DFT results

When the intermediate in the aqueous oxidation of the Si-Sn bond of Si(OH)3-SnH3 (a cluster model of SiGeSn) by HO2⁻ (3 further explicit waters, etchant at 1 mol/L, multistep oxidation; at this point: adduct) is calculated with ωB97M-V/SMD//B3LYP-D4, the Si-Sn Wiberg bond order (bond to the leaving group) is 0.57, the net atomic charge of the silicon centre from intrinsic atomic orbitals is 1.65 e and the IAO charge on the leaving Sn is 0.19 e.

We ran ωB97M-V/SMD//B3LYP-D4 on the first transition state in the aqueous cleavage of the Si-Sn bond of Si(OH)3-SnH3 (a cluster model of SiGeSn) by HF2⁻ (3 further explicit waters, etchant at 1 mol/L, associative path; at this point: Si-F forms) and found that its Si-Sn Wiberg bond order (bond to the leaving group) is 0.86, its net atomic charge of the silicon centre from intrinsic atomic orbitals is 1.50 e, its IAO charge on the leaving Sn is 0.39 e and its bond order (Wiberg) of the nascent Si–F bond is 0.24.

When the first transition state in the aqueous cleavage of the Si-Sn bond of SiF3-SnH3 (a cluster model of SiGeSn) by water (3 further explicit waters, in pure water, associative path; at this point: Si-O forms) is calculated with ωB97M-V/SMD//B3LYP-D4, the Si-Sn Wiberg bond order (bond to the leaving group) is 0.90, the net atomic charge of the silicon centre from intrinsic atomic orbitals is 1.57 e, the IAO charge on the leaving Sn is 0.48 e and the bond order (Wiberg) of the nascent Si–O bond is 0.24.

When the second transition state in the aqueous oxidation of the Si-Sn bond of SiH2(OH)-SnH3 (a cluster model of SiGeSn) by H2O2 (3 further explicit waters, etchant at 1 mol/L, multistep oxidation; at this point: Sn-O forms, O-O breaks and H transfer) is calculated with ωB97M-V/SMD//B3LYP-D4, the Si-Sn Wiberg bond order (bond to the leaving group) is 0.17, the net atomic charge of the silicon centre from intrinsic atomic orbitals is 1.28 e and the IAO charge on the leaving Sn is -0.07 e.